Crystal	Symmetry	Functional	Volume [Å³ per atom]
Rh4CoSc5	#123	r²SCAN	16.3
Mn2CoSiO4	#8	r²SCAN+U	12.2
Sc4Mo2Sn3C3	C2/c	r²SCAN	16.5
CoFeV2	#123	r²SCAN	12.1
PuMgAcO6	#149	r²SCAN+U	15.0
RbNpO11N3	#167	r²SCAN+U	14.9
AuIr3Y4	#123	r²SCAN	20.7
In2PtSr	#63	r²SCAN	24.6
MgCuGeO4	#74	r²SCAN+U	10.4
Sn6Ni6Y	#71	r²SCAN	16.6
Bi2PdFeHf2	#122	r²SCAN	20.9
Rh2CoF11	#45	r²SCAN+U+rVV10	12.2
TaSBr	#216	r²SCAN	22.6
Pu3Cs2S6	#12	r²SCAN+rVV10	32.0
Ba2CN2BrCl	#8	r²SCAN+rVV10	25.4
EuSrSi	#62	r²SCAN	31.5